crystal	symmetry	system	functional	remark	result	measured
ZrPt3Ge2Si2	No. 6	-	r²SCAN+rVV10	-	N(E) within ~0.2 eV of E_F 0.371 states/eV per atom	-
Cu2HgPbS2Te2	Fmm2	-	DFT (r2SCAN)	-	formation energy -0.19 eV atom⁻¹	-
Fe4CoSn2	No. 166	-	DFT (PBEsol)	-	formation energy 0.03 eV atom⁻¹	-
CuInSn6	No. 148	-3.6% uniaxial strain along [1-100]	DFT (r2SCAN)	-	uniaxial stress (tension positive) 0.831 GPa	-
Cs2AlGaC4O12	P-1	+1% uniaxial strain along [100]	mBJ	-	median optical transition energy 15.41 eV	-
Fe7Ni5	No. 25	-	DFT (r2SCAN)	doubtful: it includes the strain energy of another functional's geometry	formation energy -0.01 eV atom⁻¹	-
NbWNi2Rh2	No. 44	-	SevenNet-l3i5 (machine-learned potential)	-	mean atomic volume 14.1 Å³/atom	-
MgCd2Y3Au2Ag	Amm2	Amm2 order with 33% unlike pairs	DFT (r2SCAN)	-	N(E) within ~0.4 eV of E_F 0.643 states/eV per atom; energy difference ΔE with respect to the Amm2 arrangement having 67% dissimilar-atom pairs 5.844 meV atom⁻¹	-
Sr2NiO3F	No. 129	-	DFT (r2SCAN)	-	magnetization M 0.14 μ_B/atom	-
SrLaPt2P2	No. 164	+1% biaxial strain in the (0001) plane	PET-OMat-S (machine-learned potential)	-	mean atomic volume 22.1 Å³/atom	-
ZnO	P63mc	-	hybrid DFT (HSE06)	-	calculated density 5.662 g/cc; average nearest-neighbour interatomic distance 1.978 Å; cell parameter a 3.235 Å; lattice constant c 26.34 Å; average nearest-neighbor distance at the 4-coordinate O site 1.979 Å	ZnO (zincite, P63mc): density 5.6 g/cm³ (synthetic)
Ag7Cu	No. 139	-	SevenNet-l3i5 (machine-learned potential)	-	lowest ω_opt(Γ) (< 0 if imaginary) 70.62 1/cm	-